Simulation summary

When AbA BcB-stacked Janus bilayer WSSe (S-W-Se/Se-W-S) (biaxial strain ε = -4%, site order: bottom to top, uppercase = anion) is calculated with LDA (remark: not checked against measurements), the valence band maximum relative to the vacuum above is -5.924 eV and the conduction band minimum relative to the vacuum above is -4.610 eV.
We ran rev-vdW-DF2 with spin-orbit coupling on a 6-layer stack of BN in Ab Ca Ab Bc Ab Bc stacking (sites lettered from the bottom, anions in capitals) (remark: not checked against measurements) and found that its valence band maximum relative to the vacuum above (at 0.98 of the way from Γ to K) is -5.810 eV, its share of the valence band maximum on layer 1 from the bottom is 5 %, its share of the valence band maximum on layer 2 from the bottom is 93 %, its share of the valence band maximum on layer 3 from the bottom is 2 %, its share of the valence band maximum on layer 4 from the bottom is 0.00 % and its share of the valence band maximum on layer 5 from the bottom is 0.00 %.
When a parallel-aligned MgCl2 homobilayer with AbC/AbC registry (stacking order: bottom → top, anions: uppercase) is calculated with HSE06 on r²SCAN+rVV10 geometries (remark: not checked against measurements), the valence band maximum relative to the vacuum above (at 0.21 of the way from Γ to K) is -9.137 eV, the share of the valence band maximum on layer 1 from the bottom is 50 % and the share of the valence band maximum on layer 2 from the bottom is 50 %.
When a van der Waals stack of two oppositely oriented GeI2 monolayers in the AbC AcB arrangement (stacking order: bottom → top, anions: uppercase) is calculated with rev-vdW-DF2 with spin-orbit coupling (remark: not checked against measurements), the valence band maximum relative to the vacuum above (at 0.20 of the way from Γ to K) is -5.832 eV, the share of the valence band maximum on layer 1 from the bottom is 51 %, the share of the valence band maximum on layer 2 from the bottom is 49 %, the conduction band minimum relative to the vacuum above (at Γ) is -3.963 eV, the share of the conduction band minimum on layer 1 from the bottom is 48 % and the share of the conduction band minimum on layer 2 from the bottom is 52 %.
When the AbbA BccB stacking configuration of a parallel GaS bilayer (biaxial strain ε = +4%, site order: bottom to top, uppercase = anion) is calculated with rev-vdW-DF2 with spin-orbit coupling (remark: not checked against measurements), the valence band maximum relative to the vacuum above (at 0.18 of the way from Γ to K) is -5.982 eV, the share of the valence band maximum on layer 1 from the bottom is 50 %, the share of the valence band maximum on layer 2 from the bottom is 50 %, the conduction band minimum relative to the vacuum above (at Γ) is -4.811 eV, the share of the conduction band minimum on layer 1 from the bottom is 48 % and the share of the conduction band minimum on layer 2 from the bottom is 52 %.
We ran r²SCAN+rVV10 on a PtSSe (Se-Pt-S from the bottom) on ZrS2 bilayer in AbC BcA stacking (stacking written from the bottom layer up, anion sites capitalized, lattice mismatch fully accommodated by strain) (remark: not checked against measurements) and found that its valence band maximum relative to the vacuum above (at 0.41 of the way from Γ to K) is -6.662 eV, its share of the valence band maximum on layer 1 from the bottom is 1 %, its share of the valence band maximum on layer 2 from the bottom is 99 %, its conduction band minimum relative to the vacuum above (at M) is -6.002 eV, its share of the conduction band minimum on layer 1 from the bottom is 99 % and its share of the conduction band minimum on layer 2 from the bottom is 1 %.
When a 5-layer stack of InSe in AbbA BccB AbbA BccB CaaC stacking (stacking order: bottom → top, anions: uppercase) is calculated with HSE06 on r²SCAN+rVV10 geometries (remark: not checked against measurements), the valence band maximum relative to the vacuum above (at 0.09 of the way from Γ to M) is -5.874 eV, the share of the valence band maximum on layer 1 from the bottom is 9 %, the share of the valence band maximum on layer 2 from the bottom is 24 %, the share of the valence band maximum on layer 3 from the bottom is 33 %, the share of the valence band maximum on layer 4 from the bottom is 25 % and the share of the valence band maximum on layer 5 from the bottom is 9 %.
We ran rev-vdW-DF2 on a bilayer of SnSSe (S-Sn-Se from the bottom) on PtSe2 in AbC AbC stacking (sites lettered from the bottom, anions in capitals, strained to a common lattice) (remark: not checked against measurements) and found that its valence band maximum relative to the vacuum above is -5.432 eV and its conduction band minimum relative to the vacuum above is -5.236 eV.
When a single layer of In2O3 adopting an α-In2Se3-type lattice (polar initial geometry, 4-coordinated metal lower and 6-coordinated metal upper, then relaxed) is calculated with PBEsol (remark: not checked against measurements; another form is lower than the polar one), the valence band maximum relative to the vacuum above is -7.978 eV and the conduction band minimum relative to the vacuum above is -7.618 eV.
We ran rev-vdW-DF2 on a parallel bilayer of MgI2 in AbC BcA stacking (sites lettered from the bottom, anions in capitals) (remark: not checked against measurements) and found that its valence band maximum relative to the vacuum above is -6.524 eV and its conduction band minimum relative to the vacuum above is -3.118 eV.
When a bilayer of GaSe-type Ga2SSe (S-Ga-Ga-Se from the bottom) on GaSe in AbbA BaaB stacking (stacking written from the bottom layer up, anion sites capitalized, lattice mismatch fully accommodated by strain) is calculated with HSE06 on r²SCAN+rVV10 geometries (remark: not checked against measurements), the valence band maximum relative to the vacuum above (at 0.14 of the way from Γ to K) is -5.961 eV, the share of the valence band maximum on layer 1 from the bottom is 63 %, the share of the valence band maximum on layer 2 from the bottom is 37 %, the conduction band minimum relative to the vacuum above (at Γ) is -3.456 eV, the share of the conduction band minimum on layer 1 from the bottom is 10 % and the share of the conduction band minimum on layer 2 from the bottom is 90 %.
We ran r²SCAN+rVV10 on the AbbA BccB stacking configuration of a parallel GaSe bilayer (out-of-plane pressure of 2 GPa, stacking labeled bottom to top, anions in uppercase) (remark: not checked against measurements) and found that its valence band maximum relative to the vacuum above (at 0.14 of the way from Γ to K) is -5.592 eV, its share of the valence band maximum on layer 1 from the bottom is 49 %, its share of the valence band maximum on layer 2 from the bottom is 51 %, its conduction band minimum relative to the vacuum above (at Γ) is -3.696 eV, its share of the conduction band minimum on layer 1 from the bottom is 50 % and its share of the conduction band minimum on layer 2 from the bottom is 50 %.
We ran HSE06 on r²SCAN+rVV10 geometries on a bilayer of MoSiGeN4 (N-Si-N-Mo-N-Ge-N from the bottom) on MoSi2N4 in AbBcBbA CaAbAaC stacking (sites lettered from the bottom, anions in capitals, strained to a common lattice) (remark: not checked against measurements) and found that its valence band maximum relative to the vacuum above (at Γ) is -6.313 eV, its share of the valence band maximum on layer 1 from the bottom is 4 %, its share of the valence band maximum on layer 2 from the bottom is 96 %, its conduction band minimum relative to the vacuum above (at K) is -4.340 eV, its share of the conduction band minimum on layer 1 from the bottom is 100 % and its share of the conduction band minimum on layer 2 from the bottom is 0.00 %.
When a bilayer of GaSe-type GaInS2 (S-In-Ga-S from the bottom) on GaSe in AbbA BccB stacking (stacking written from the bottom layer up, anion sites capitalized, lattice mismatch fully accommodated by strain) is calculated with HSE06 on r²SCAN+rVV10 geometries (remark: not checked against measurements), the valence band maximum relative to the vacuum above (at 0.17 of the way from Γ to K) is -5.860 eV, the share of the valence band maximum on layer 1 from the bottom is 85 %, the share of the valence band maximum on layer 2 from the bottom is 15 %, the conduction band minimum relative to the vacuum above (at Γ) is -3.892 eV, the share of the conduction band minimum on layer 1 from the bottom is 5 % and the share of the conduction band minimum on layer 2 from the bottom is 95 %.
We ran optB86b-vdW on an antiparallel bilayer of GaSe-type AlS on HfS2 in AbC AccA stacking (stacking written from the bottom layer up, anion sites capitalized, lattice mismatch fully accommodated by strain) (remark: not checked against measurements) and found that its valence band maximum relative to the vacuum above is -6.276 eV and its conduction band minimum relative to the vacuum above is -5.305 eV.
When a heterobilayer with PtSe2 on top of polar CuBiP2Se6 (commensurate √3×√3/1×1 stack, 30° relative rotation, matching strain applied to the polar layer, its dipole moment directed towards PtSe2, which faces its copper side) is calculated with HSE06 on r²SCAN+rVV10 geometries (remark: not checked against measurements), the valence band maximum relative to the vacuum above (at 0.47 of the way from Γ to M in the supercell's folded zone) is -5.914 eV, the share of the valence band maximum on layer 1 from the bottom is 70 %, the share of the valence band maximum on layer 2 from the bottom is 30 %, the conduction band minimum relative to the vacuum above (at 0.71 of the way from Γ to K in the supercell's folded zone) is -4.185 eV, the share of the conduction band minimum on layer 1 from the bottom is 7 % and the share of the conduction band minimum on layer 2 from the bottom is 93 %.